compound, system, theory, distance between the rhenium solute and its closest molybdenum neighbor [Å], net Bader charge of the Re solute [e], Voronoi cell volume of the Re solute [Å3]
solute Re at a Σ = 3 (110) twist boundary in BCC Mo, "most stable site, solute coverage of 1 atom per 0.84 nm²", r²SCAN, 2.69, -0.80, 15.7